First-principles data

CoCuO4 (Cmmm), on the lattice of IrCuO4; DFT-r2SCAN; theoretical bandgap energy: 0.00 eV
orthorhombic Sc4CaSrO8 (Amm2), lattice fixed to that of SrCaY4O8; M06-SX; theoretical bandgap energy: 5.07 eV
cubic Ge5C3 (P-43m); B3LYP; theoretical bandgap energy: 0.68 eV
rhombohedral SiBiSe3 (R-3); HSE06+D3 (remark: doubtful: two programs disagree under rev-vdW-DF2); theoretical bandgap energy: 1.47 eV
Sn2PtTe6 (P-3m1), -1.2% biaxial strain in the (10-10) plane; r2SCAN+rVV10; theoretical bandgap energy: 0.00 eV
triclinic C3H6N8 (P-1); HSE06+D3(BJ); theoretical bandgap energy: 5.31 eV
tetragonal TiZnCu2S4 (I-4); r2SCAN+D3(BJ); theoretical bandgap energy: 0.90 eV
rhombohedral Zn3CdBe3S7 (R3m); DFT-HSE06; theoretical bandgap energy: 2.98 eV
rhombohedral Sn2Ru3Nb2 (R3m); PBEsol0; theoretical bandgap energy: 1.49 eV
monoclinic C10O10Mn2 (C2/c), lattice fixed to that of C10O10Tc2; vdW-DF2; theoretical bandgap energy: 2.76 eV
Al4NP2Sb (Pmm2), on the lattice of Ga4NP2Sb; DFT-HSE06; theoretical bandgap energy: 0.00 eV
C16H16N2Te4 (P-1); HISS; theoretical bandgap energy: 1.21 eV
K2MoF6 (P-3m1); WC+SOC; theoretical bandgap energy: 0.00 eV
tetragonal GeTiO3 (P4mm); sX-LDA; theoretical bandgap energy: 2.58 eV
orthorhombic InHf3O (Cmcm), (001)-plane biaxial strain: +3%; DFT-PBEsol; theoretical bandgap energy: 0.00 eV
monoclinic C4H9PO4Se (Pc), pressure: 2 GPa; HSE06+D3; theoretical bandgap energy: 4.75 eV
trigonal CaB2F8 (P-3m1), (0001)-plane biaxial strain: +1.6%; r2SCAN0; theoretical bandgap energy: 11.35 eV
tetragonal Co4TiGe3 (I4/mmm); mBEEF; theoretical bandgap energy: 0.00 eV
trigonal MgGeF6 (P-31c); DFT-HSE06; theoretical bandgap energy: 8.51 eV
trigonal ZnCdSr2O2S2 (P3m1); rVV10; theoretical bandgap energy: 1.84 eV
monoclinic PbN3Cl (P21/m); DFT (LDA); theoretical bandgap energy: 2.75 eV
hexagonal BeRbAs (P63/mmc), lattice fixed to that of RbBeP; DFT-HSE06; theoretical bandgap energy: 1.21 eV
TaRuNi4 (F-43m); DFT-PBEsol; theoretical bandgap energy: 0.00 eV
GeSe2 (I-42d), at 8 GPa; r2SCANh; theoretical bandgap energy: 1.49 eV [observed: GeSe2 (amorphous, glass) at ambient pressure: optical gap 2.24 eV (approximate)]
trigonal W3S2Se2Te2 (P3m1), pressure: 1 GPa; r2SCAN+rVV10; theoretical bandgap energy: 0.67 eV
Si2H2Cl4 (P21/c), +1.5% uniaxial strain along [001]; DFT (LDA); theoretical bandgap energy: 4.33 eV
Cd2SnGeP4 (Ama2); DFT-r2SCAN; theoretical bandgap energy: 0.00 eV
L12 Pt3Sn (Pm-3m), +1% uniaxial strain along [111]; DFT-PBEsol; theoretical bandgap energy: 0.00 eV
cubic TaBiCa2O6 (Fm-3m); MGGAC; theoretical bandgap energy: 2.22 eV
cubic Sn4Pd7NiHf4 (P-43m); DFT-HSE06; theoretical bandgap energy: 0.00 eV
trigonal VMo2Se2Te4 (P3m1), (0001)-plane biaxial strain: +2%; revTPSS; theoretical bandgap energy: 0.00 eV
orthorhombic In2Pu (Cmmm), +2.25% biaxial strain parallel to (100), zero out-of-plane strain; TASK (remark: not the ground state); theoretical bandgap energy: 0.00 eV